First-principles data

An aluminum atom occupying an indium lattice site (Al_In) in zinc-blende indium antimonide (1 of 16 replaced) was studied in TPSS (remark: doubtful: it includes the strain energy of another functional's geometry), where its substitution energy equals -0.04 eV.
A bromine atom occupying a selenium lattice site (Br_Se) (site 6 of 6) in HfZrPtSe6 [P3m1] (1 of 24 replaced) was studied in vdW-DF3-opt1 (remark: doubtful: it includes the strain energy of another functional's geometry), where its substitution energy equals 0.35 eV.
An indium atom occupying a magnesium lattice site (In_Mg) in Ba2SrMg [P4/mmm] (1 of 8 replaced) was studied in SevenNet-l3i5 (machine-learned potential), where its substitution energy equals -0.80 eV.
P substituting for Si (site 2 of 4) in Sn2Si2Ge3 [Cm] (1 in 12) was studied in r²SCAN (remark: doubtful), where its substitution energy equals 0.16 eV.
A bismuth atom occupying a tin lattice site (Bi_Sn) in SnGaF5 [C2/c] (1 of 4 replaced) was studied in r²SCAN (remark: doubtful: it includes the strain energy of another functional's geometry), where its substitution energy equals 1.19 eV.
Within LDA, Cd substituting for Al (8-fold site) in NbCo2Al3 [P4/mmm] (1 in 12) (remark: doubtful: it includes the strain energy of another functional's geometry) is found to have a substitution energy of 2.34 eV.
P substituting for S (6-fold site) in RbKAu2S2 [Amm2] (1 in 8) was studied in PBEsol, where its substitution energy equals 1.64 eV.
Within r2SCAN+D3(BJ)-ATM, a barium atom occupying a rubidium lattice site (Ba_Rb) in RbCuO2 [C2/c] (1 of 8 replaced) is found to have a substitution energy of -2.62 eV.